GaAgTe₂ in I-42d / r²SCAN+rVV10 / net moment 0.0 μB/atom
fergusonite NbLaO₄ / r²SCAN / net moment 0.0 μB/atom
L12 Al₃Sc / r²SCAN / net moment 0.0 μB/atom
Ti₇Fe₉O₂₄ in P1 / r²SCAN+U (remark: the magnetic order is undecided) / net moment 0.7 μB/atom
Li₂MoP₂O₈ in P-3 / r²SCAN+U (remark: the magnetic order is undecided) / net moment 0.2 μB/atom
IrNiSi in Pnma / GGA-PBEsol / net moment 0.0 μB/atom
LiCaP in P-6m2 / r²SCAN / net moment 0.0 μB/atom
MnMoB₃ in Cmcm / r²SCAN / net moment 0.0 μB/atom